Calculated properties

Crystal	Space group	Theory	Heat of formation [eV per atom]
TaTiN2	P321	DFT (PBEsol)	-1.48
Ba2MnZn2As2O2	I4/mmm	r2SCAN meta-GGA	-1.56